O9Te4 [R-3, no. 148], evaluated at temperature T = 300 K
functional: r2SCAN+rVV10
κ_ph ∥ a: 3.7 W/m·K
κ_L along b: 3.7 W/m·K
lattice thermal conductivity κ_l in the c direction: 1.3 W/m·K

triclinic CuO4W, evaluated at temperature T = 600 K
functional: r²SCAN
κ_ph ∥ a: 3.0 W/m·K
κ_L along b: 4.5 W/m·K
lattice thermal conductivity κ_l in the c direction: 2.6 W/m·K

Cd2Sn2Sb3P [C2], at 300 K
functional: r2SCAN+rVV10
κ_ph ∥ a: 4.3 W/m·K
κ_L along b: 4.5 W/m·K
lattice thermal conductivity κ_l in the c direction: 4.3 W/m·K

BiGaPd2Ti2 [I-42d, no. 122], evaluated at temperature T = 300 K
functional: r²SCAN
lattice thermal conductivity: 8.1 W/m·K
κ_lat without phonon-isotope scattering: 8.2 W/m·K
lattice thermal conductivity at a crystallite size of 100 nm: 3.5 W/m·K
thermal diffusivity due to phonons: 4.0 mm²/s
isochoric heat capacity per unit volume: 2.04 MJ/(m³ K)
anharmonic phonon line width in % of frequency (heat-capacity-weighted average): 0.74

CN2O2Tm2 [P-3m1, no. 164], evaluated at temperature T = 300 K
functional: r²SCAN
κ_ph ∥ a: 10 W/m·K
κ_L along b: 10 W/m·K
lattice thermal conductivity κ_l in the c direction: 6.0 W/m·K

B2Ba2CdO6 [C2/m, no. 12], evaluated at temperature T = 300 K
functional: r²SCAN
lattice thermal conductivity: 2.3 W/m·K
κ_lat without phonon-isotope scattering: 2.4 W/m·K
lattice thermal conductivity at a crystallite size of 100 nm: 1.8 W/m·K
thermal diffusivity due to phonons: 1.1 mm²/s
isochoric heat capacity per unit volume: 2.16 MJ/(m³ K)
anharmonic phonon line width in % of frequency (heat-capacity-weighted average): 3.5

Ba4HfO6 [R-3c, no. 167], evaluated at temperature T = 600 K
functional: r²SCAN
κ_ph ∥ a: 1.2 W/m·K
κ_L along b: 1.2 W/m·K
lattice thermal conductivity κ_l in the c direction: 1.7 W/m·K

LaCuMgS3 [P21/m], at 300 K
functional: r²SCAN
lattice thermal conductivity: 2.3 W/m·K
κ_lat without phonon-isotope scattering: 2.3 W/m·K
lattice thermal conductivity at a crystallite size of 100 nm: 1.6 W/m·K
thermal diffusivity due to phonons: 1.2 mm²/s
isochoric heat capacity per unit volume: 1.89 MJ/(m³ K)
anharmonic phonon line width in % of frequency (heat-capacity-weighted average): 3.7

shimazakiite-4O (B2Ca2O5), evaluated at temperature T = 600 K
functional: r²SCAN
κ_ph ∥ a: 2.3 W/m·K
κ_L along b: 1.9 W/m·K
lattice thermal conductivity κ_l in the c direction: 1.7 W/m·K

MnSe5Zn4 [Cm, no. 8], evaluated at temperature T = 300 K
functional: r²SCAN
κ_ph ∥ a: 12 W/m·K
κ_L along b: 13 W/m·K
lattice thermal conductivity κ_l in the c direction: 12 W/m·K

AgBaErSe3 [Cmcm, no. 63], evaluated at temperature T = 300 K
functional: r2SCAN+rVV10
lattice thermal conductivity: 1.7 W/m·K
κ_lat without phonon-isotope scattering: 1.8 W/m·K
lattice thermal conductivity at a crystallite size of 100 nm: 1.3 W/m·K
thermal diffusivity due to phonons: 1.1 mm²/s
isochoric heat capacity per unit volume: 1.53 MJ/(m³ K)
anharmonic phonon line width in % of frequency (heat-capacity-weighted average): 2.2

spinel Cr2S4Zn [Fd-3m, no. 227], evaluated at temperature T = 300 K
functional: r²SCAN
lattice thermal conductivity: 22 W/m·K
κ_lat without phonon-isotope scattering: 22 W/m·K
lattice thermal conductivity at a crystallite size of 100 nm: 8.5 W/m·K
thermal diffusivity due to phonons: 11 mm²/s
isochoric heat capacity per unit volume: 2.03 MJ/(m³ K)
anharmonic phonon line width in % of frequency (heat-capacity-weighted average): 0.61

Cr2S4V [C2/m, no. 12], evaluated at temperature T = 300 K
functional: r²SCAN
lattice thermal conductivity: 14 W/m·K
κ_lat without phonon-isotope scattering: 14 W/m·K
lattice thermal conductivity at a crystallite size of 100 nm: 8.1 W/m·K
thermal diffusivity due to phonons: 6.6 mm²/s
isochoric heat capacity per unit volume: 2.17 MJ/(m³ K)
anharmonic phonon line width in % of frequency (heat-capacity-weighted average): 0.61

GeTe2 [I-42d], at 300 K
functional: r2SCAN+rVV10
κ_ph ∥ a: 1.1 W/m·K
κ_L along b: 1.1 W/m·K
lattice thermal conductivity κ_l in the c direction: 1.8 W/m·K

BTe [R-3m], at 600 K
functional: r2SCAN+rVV10
κ_ph ∥ a: 37 W/m·K
κ_L along b: 37 W/m·K
lattice thermal conductivity κ_l in the c direction: 1.4 W/m·K

MgN2Sn [Pna21, no. 33], evaluated at temperature T = 300 K
functional: r²SCAN
lattice thermal conductivity: 45 W/m·K
κ_lat without phonon-isotope scattering: 50 W/m·K
lattice thermal conductivity at a crystallite size of 100 nm: 13 W/m·K
thermal diffusivity due to phonons: 21 mm²/s
isochoric heat capacity per unit volume: 2.18 MJ/(m³ K)
anharmonic phonon line width in % of frequency (heat-capacity-weighted average): 0.36